Calculated properties

B2 PtAl by r²SCAN => density 12.79 g/cm³, cohesive energy 5.62 eV/atom, states at Fermi level 0.313 per eV per atom [observed: PtAl (P213): density 12.8 g/cm³ (X-ray)]
tetradymite-type Sb<sub>2</sub>Te<sub>2</sub>Se by GGA-PBE => density 5.82 g/cm³, energy above competing phases -11 meV/atom, cohesive energy 2.76 eV/atom
ThGeSb [P4/nmm, No. 129] by r²SCAN => density 8.64 g/cm³, energy above competing phases 167 meV/atom, cohesive energy 4.77 eV/atom, states at Fermi level 0.51 per eV per atom
strontium cobalt germanide SrCoGe [Pnma, No. 62] by r²SCAN => density 5.04 g/cm³, energy above competing phases 173 meV/atom, cohesive energy 3.77 eV/atom
scandium rhodium sulfide Sc<sub>5</sub>Rh<sub>3</sub>S<sub>12</sub> [R-3, No. 148] by r²SCAN => density 3.77 g/cm³, cohesive energy 5.16 eV/atom
Li5Mn3Sb4 [P-43m] by r²SCAN => density 4.21 g/cm³, energy above competing phases 45 meV/atom, cohesive energy 2.81 eV/atom, states at Fermi level 0.19 per eV per atom
Y(OH)Se·2H<sub>2</sub>O [Amm2, No. 38] by r2SCAN+rVV10 => density 3.35 g/cm³, energy above competing phases 40 meV/atom, cohesive energy 4.21 eV/atom
TaMoC [P3m1], no spin by r²SCAN => density 12.18 g/cm³, cohesive energy 7.48 eV/atom, states at Fermi level 0.34 per eV per atom